OH-terminated m-ZrO2(-111) (4.5 bridging OH nm⁻²), surface Zr atom (bonded to 6 O, and to F of the adsorbate; 1.5 Å below the adsorbate-free surface's top heavy atom) beside intact adsorbed ClF3, surface coverage 0.75 nm⁻² by r2SCAN on r2SCAN+rVV10 geometries (remark: at best metastable, as a reacted form is lower) -> Bader charge on Zr in the ground state 2.67 e, q_Bader(Zr) with the core hole (hole charge included) 2.74 e